AgPt$_{3}$Cu$_{2}$Al$_{2}$ [Fmmm] | HSE06 hybrid DFT (remark: doubtful: the cell and its end members may not have kept one structure) | ΔH$_{mix}$ relative to Pt$_{2}$CuAl (P4/mmm) and Ag$_{2}$CuAl (P4/mmm): -2.694 meV atom⁻¹